First-principles data

According to HSE06 ΔSCF on r²SCAN geometries, Cl on Se's site next to Cl on Se's site in 2H-WSe2 in P63/mmc (2H polytype, at the measured lattice, charge 0, atom: Se with 3 W at 2.52 to 2.55 Å and 1 Cl at 3.24 Å, 3.2 Å from the defect) (remark: such values missed their lab check, which had only other elements) has a change in selenium 3d binding energy from its perfect-crystal value of 0.04 eV.